Formula & System & Method & Remark & Result \\
\hline
gallium nitride & Ga-site Sc neighboring interstitial Be, charge +2, Cs symmetry, local vibrational mode: the 5th highest of 7, in a phonon gap & r²SCAN & its lab check passed, but had no case like this & harmonic vibrational frequency 493 cm^-1 \\
CaF$_2$ surface with (111) orientation & ligand transfer F* + Hacac → acac* + HF, which hands acac to a top Ca atom (originally bonded to 7 F), 1.52 nm² cell & r2SCAN+rVV10 & - & oxygen-calcium distance in the transition-state geometry, for the bond that forms 3.29 Å; hydrogen-fluorine distance in the transition-state geometry, for the bond that forms 1.17 Å; r(H-O) at the TS, bond broken 1.16 Å; F–Ca separation at the saddle point (shortest of 3 bonds broken in the reaction) 2.20 Å; F–Ca separation at the saddle point (longest of 3 bonds broken in the reaction) 3.77 Å; lower bound on the barrier's imaginary frequency along the reaction coordinate at the transition state 38 cm^-1 \\
amorphous CaMgSi2O6 & one H2 molecule & PBE0-D3(BJ) on r2SCAN+rVV10 geometries & not checked against measurements; a learned potential made the glass & ΔE$_{sol}$ (free gas → lowest-energy site, negative if exothermic, median over 5 cells) -0.06 eV \\
Hf–Hg pair (neutral atoms, isolated) & lowest electronic state found, the interaction energy over the bare nuclei's repulsion & scalar-relativistic r2SCAN & not checked against measurements & screening function χ at an internuclear separation of 0.45 Å 0.0413; screening function χ at an internuclear separation of 0.5 Å 0.0323; screening function χ at an internuclear separation of 0.6 Å 0.0197; screening function χ at an internuclear separation of 0.7 Å 0.0126; screening function χ at an internuclear separation of 0.8 Å 0.00830; screening function χ at an internuclear separation of 0.9 Å 0.00555 \\
gas-phase dissociative electron attachment e⁻ + MnCp(CO)2(OH2) → Mn(CO)2(OH2)⁻ (as loosely held pieces) + Cp & - & ωB97M-V//ωB97X-D3(BJ) & not checked against measurements; the double hybrid and the other functionals disagree; a ground state's spin is unsure; spin-contaminated & thermodynamic threshold energy at 0 K 3.17 eV \\
Ga-Zn-O in the amorphous phase (Ga:Zn at. ratio 2:1) & O atom (bonded to 3 Ga and 1 Zn; 2.61 Å from the defect) at an O vacancy holding one H (charge -1; as H on metal; the missing O was bonded to 3 Ga; nearest metals Ga at 1.7 Å, Ga at 1.8 Å, Ga at 2.2 Å, Zn at 2.9 Å and Ga at 3.1 Å) & r²SCAN & such values missed their lab check; a learned potential made the glass; metals trap two of the electrons; the sign means little, as η is near 1 & ¹⁷O C_Q 2.10 MHz; asymmetry parameter of the nuclear quadrupole interaction 0.98 \\
reaction Cu(CH3C(O)CHC(CH2)O)(P(CH3)3)* → Cu(P(CH3)3)* + CH3C(O)CHC(CH2)O* on Al/Cu-terminated η2-CuAl(001) (axes b < c < a) & - & harmonic transition-state theory on RPBE//rev-vdW-DF2 & - & log₁₀(k_−1/s⁻¹), reverse step, per site with θ = 1 for each reacting adsorbate, T = 300 °C 6.0 \\
Ge atom inserted into amorphous SiOCN containing 11% H & charge +2, mean over cells' lowest sites & r²SCAN & this method missed its lab check; the glass is a bond-switching model & d$_{min}$(Ge–X), X = any neighbouring atom 2.04 Å \\
amorphous InGaZnO$_4$ with a surface OH density of 6.9 nm⁻² & Cl atom (in Cl2HOSi; bonded to Si; one of 2 alike) of the adsorbed product of the step O-SiCl3* + H2O → O-SiCl2(OH)* + HCl (earlier: SiCl4 binds at O-H and loses Cl as HCl), coverage 0.86 per nm² & r2SCAN ΔSCF on r2SCAN+rVV10 geometries & not checked against measurements; one small patch, and a learned potential made the glass; the surface is metastable, as it has a lower form; the product may have lower forms & E$_B$(Cl 2p3/2) − E$_B$(Cl 2p3/2, Cl bonded to Si in SiCl$_4$ gas) -1.69 eV; ΔBE_initial(Cl 2p3/2) vs. Cl bonded to Si in SiCl$_4$(g) -0.86 eV; electronic relaxation part of the chlorine 2p3/2 XPS shift, referenced to Cl attached to Si in SiCl$_4$ vapour -0.83 eV \\
Ga-Zn-O in the amorphous phase (Ga:Zn at. ratio 5:1) & O atom (bonded to 3 Ga; 3.79 Å from the defect) at interstitial H (charge +1; as a hydroxyl; nearest metals Ga at 2.4 Å, Ga at 2.4 Å, Ga at 2.4 Å, Ga at 2.5 Å and Ga at 2.9 Å) & r²SCAN & not checked against measurements; a learned potential made the glass; without the cell's charged background, about 0.2 eV higher per unit of positive charge; with the core hole its sign may differ & initial-state oxygen 1s core-electron binding energy minus its mean value in the film without defects 0.42 eV; initial-state chemical shift of the O 1s XPS binding energy from the same atom's defect-free value 0.15 eV \\
outward migration of oxygen at the aluminum-terminated θ-CuAl$_2$(001) surface & the most weakly bound atom of an adsorbed layer of 9.6 O atoms/nm² (7 per cell), with the others left on the surface, from its most stable site 2.15 to 5 Å deep to that up to 2.15 Å deep & rev-vdW-DF2 & not checked against measurements; the layer reconstructs the surface, and other reconstructions may be lower; a whole plane shifted sideways, so it may depend on the slab's size; a lower minimum on the inner side makes the barrier from there higher; not the effective barrier, as the route passes a lower minimum that would trap the atom & saddle-point energy relative to the initial site, ZPE not included 0.80 eV \\
reactant complex of the gas-phase protolysis Pt(CH3)2CpCl + HCl → Pt(CH3)CpCl2 + CH4 & singlet & ωB97M-V//ωB97X-D3(BJ) & not checked against measurements & ΔH_298 with respect to the isolated reactants -32.0 kJ/mol \\